[r²SCAN+rVV10] triclinic C16H17F3N2O2 (space group P-1, no. 2): Bader partial charge averaged over C sites = 0.30 e, Bader partial charge averaged over H sites = 0.05 e, Bader partial charge averaged over O sites = -1.15 e, Bader partial charge averaged over N sites = -0.70 e, Bader partial charge averaged over F sites = -0.68 e
[r2SCAN meta-GGA] trigonal FrSbAs2O8 (space group P-3, no. 147): Bader partial charge averaged over Fr sites = 0.93 e, Bader partial charge averaged over Sb sites = 3.20 e, Bader partial charge averaged over As sites = 2.85 e, Bader partial charge averaged over O sites = -1.23 e
[r²SCAN+rVV10] tetragonal Cu2AgSbTe4 (space group I-42m, no. 121): Bader partial charge averaged over Ag sites = 0.11 e, Bader partial charge averaged over Cu sites = 0.21 e, Bader partial charge averaged over Sb sites = 0.50 e, Bader partial charge averaged over Te sites = -0.26 e
[r2SCAN meta-GGA] cubic ZnNiCoNb (space group F-43m, no. 216): Bader partial charge averaged over Nb sites = 1.11 e, Bader partial charge averaged over Co sites = -0.45 e, Bader partial charge averaged over Ni sites = -0.66 e, Bader partial charge averaged over Zn sites = 0.00 e
[r2SCAN meta-GGA] FeNiRhGa (space group F-43m): Bader partial charge averaged over Fe sites = 0.61 e, Bader partial charge averaged over Ni sites = -0.20 e, Bader partial charge averaged over Rh sites = -0.83 e, Bader partial charge averaged over Ga sites = 0.42 e
[r2SCAN meta-GGA] tetragonal Rh14MnMo (space group P4/mmm, no. 123): Bader partial charge averaged over Mo sites = 1.03 e, Bader partial charge averaged over Mn sites = 0.92 e, Bader partial charge averaged over Rh sites = -0.14 e
[r2SCAN meta-GGA] orthorhombic IrHf (space group Cmcm, no. 63): Bader partial charge averaged over Hf sites = 1.80 e, Bader partial charge averaged over Ir sites = -1.80 e
[r2SCAN meta-GGA] hexagonal AuTi4GeN2 (space group P-6m2, no. 187): Bader partial charge averaged over Ti sites = 1.52 e, Bader partial charge averaged over Au sites = -1.21 e, Bader partial charge averaged over Ge sites = -1.08 e, Bader partial charge averaged over N sites = -1.90 e
[r2SCAN meta-GGA] orthorhombic AlCuMg (space group Fmmm, no. 69): Bader partial charge averaged over Mg sites = 1.49 e, Bader partial charge averaged over Cu sites = -1.99 e, Bader partial charge averaged over Al sites = 0.50 e
[r²SCAN+rVV10] KYbSe2 (space group R-3m): Bader partial charge averaged over K sites = 0.79 e, Bader partial charge averaged over Yb sites = 1.78 e, Bader partial charge averaged over Se sites = -1.29 e
[r2SCAN meta-GGA] rhombohedral Ga2ZnRhSc4 (space group R-3m, no. 166): Bader partial charge averaged over Sc sites = 1.47 e, Bader partial charge averaged over Rh sites = -1.97 e, Bader partial charge averaged over Zn sites = -1.12 e, Bader partial charge averaged over Ga sites = -1.40 e
[r2SCAN meta-GGA] CaBi2TcO6 (space group P21/c): Bader partial charge averaged over Ca sites = 1.59 e, Bader partial charge averaged over Bi sites = 1.90 e, Bader partial charge averaged over Tc sites = 2.09 e, Bader partial charge averaged over O sites = -1.25 e
[r2SCAN meta-GGA] cubic Ga16Ir7Ti6 (space group Fm-3m, no. 225): Bader partial charge averaged over Ti sites = 1.27 e, Bader partial charge averaged over Ir sites = -1.63 e, Bader partial charge averaged over Ga sites = 0.24 e
[r2SCAN meta-GGA] Zr4RhPd (space group P4/mcc): Bader partial charge averaged over Zr sites = 0.89 e, Bader partial charge averaged over Rh sites = -1.94 e, Bader partial charge averaged over Pd sites = -1.63 e
[r2SCAN meta-GGA] hexagonal EuKO2 (space group P63/mmc, no. 194): Bader partial charge averaged over K sites = 0.81 e, Bader partial charge averaged over Eu sites = 1.97 e, Bader partial charge averaged over O sites = -1.39 e
[r2SCAN meta-GGA] tetragonal In2Au4Ba (space group I4/mcm, no. 140): Bader partial charge averaged over Ba sites = 1.33 e, Bader partial charge averaged over Au sites = -0.65 e, Bader partial charge averaged over In sites = 0.64 e